Q: What does DFT (r2SCAN) give for orthorhombic ZrGe2O6 in Pbcn, #60?
A: The mean atomic volume is 10.0 Å³/atom.

Q: What does r²SCAN+rVV10 give for the (101) face of tetragonal In4SbSe3 in I4/mmm, #139?
A: The work function φ is 4.32 eV.

Task: estimate the DFT (r2SCAN) result for triclinic Na3B7O12 in P-1, #2.
Answer: computed band gap 5.54 eV

Q: What does DFT (r2SCAN) give for the (221) face of orthorhombic PrCu4Al in Cmmm, #65?
A: The work function φ is 3.65 eV.